formula & case & theory & remark & result \\
\hline
reaction PtCl2(CO)2* → PtCl2(CO)* + CO* on Si-terminated PtSi(011) (axes b < a < c) precovered with 5.7 I per nm² & lateral cell area: 1.58 nm² & r²SCAN+rVV10//rev-vdW-DF2 & the same calculation in rev-vdW-DF2 missed its lab check on clean surfaces' barriers; the surface itself rearranges; it may split as it lands; the layer rearranges into a higher form than its reference, and a lower one may exist; getting through the layer probably has a higher barrier; only an estimate, as no saddle converged & E$_{TS}$ − E$_{IS}$, with the adsorbed reactant as initial state 1.47 eV \\
Al(CH$_{3}$CH(CH$_{2}$)CH$_{3}$)2(C5H5)_ads → Al(CH$_{3}$CH(CH$_{2}$)CH$_{3}$)(C5H5)_ads + CH$_{3}$CH(CH$_{2}$)CH$_{3}$_ads on the Al-terminated NiAl (100) surface & - & r²SCAN+rVV10//rev-vdW-DF2 & the same calculation in rev-vdW-DF2 missed its lab check; a bond is so stretched that an adsorbate may be little more than its pieces; an adsorbate's ring lies on the surface, and has nearly left its metal & E$_{TS}$ − E$_{IS}$, with the adsorbed reactant as initial state 0.59 eV \\
the reaction cyclo[CH(SiH)CHCHCHCH]* → (Cp)* + SiH* on Si-terminated Mo5Si3(110) & - & RPBE//rev-vdW-DF2 & - & E$_{TS}$ − E$_{IS}$, with the adsorbed reactant as initial state 1.09 eV \\
the reaction Al(N(CH3)2)3F* → Al(N(CH3)2)3* + F* on Al/Ru-terminated RuAl(110) & - & optB88-vdW//rev-vdW-DF2 & the same calculation in rev-vdW-DF2 missed its lab check; a much lower path may exist & E$_{TS}$ − E$_{IS}$, with the adsorbed reactant as initial state 1.16 eV \\
the reaction Hacac* → acac* + H* on Al-terminated Ni2Al3(10-11) & Hacac: acetylacetone (enol), acac: acetylacetonate & r²SCAN+rVV10//rev-vdW-DF2 & the same calculation in rev-vdW-DF2 missed its lab check & E$_{TS}$ − E$_{IS}$, with the adsorbed reactant as initial state 1.21 eV; saddle-point energy with respect to the gaseous reactant -1.88 eV \\
loss of Cl from SiCl$_{4}$* giving SiCl$_{3}$* + Cl* on Si-terminated MnP-type RhSi(011), axes b < a < c, pre-dosed with 12.6 Si per nm² & lateral cell area: 1.58 nm² & optB88-vdW//rev-vdW-DF2 & the same calculation in rev-vdW-DF2 missed its lab check on clean surfaces' barriers; the search may have missed a lower arrangement of the layer; the saddle is mainly another motion than the bond's breaking & E$_{TS}$ − E$_{IS}$, with the adsorbed reactant as initial state 0.50 eV; saddle-point energy with respect to the gaseous reactant -0.07 eV \\
surface reaction SiH$_{4}$* → SiH$_{3}$* + H* on the silicon-terminated (111) face of C54-phase TiSi$_{2}$ at an initial CH$_{3}$ coverage of 10.3 per nm² & lateral cell area: 1.36 nm² & optB88-vdW//rev-vdW-DF2 & the same calculation in rev-vdW-DF2 missed its lab check on clean surfaces' barriers; the surface itself rearranges; the layer has a lower arrangement that the search missed; may include a further rebuilding of the surface & E$_{TS}$ − E$_{IS}$, with the adsorbed reactant as initial state 0.99 eV \\
reaction Ir(MeCp)(cod)* → Ir(MeCp)* + cod* on Ir(111) precovered with 5.0 O per nm² & 1.61 nm² cell, cod: 1,5-cyclooctadiene & optB88-vdW//rev-vdW-DF2 & the same calculation in rev-vdW-DF2 missed its lab check on clean surfaces' barriers; the barrier may be too high, as the path starts above the reactants' lowest state; DFT didn't follow the whole path & E$_{TS}$ − E$_{IS}$, with the adsorbed reactant as initial state 2.31 eV; saddle-point energy with respect to the gaseous reactant 0.66 eV \\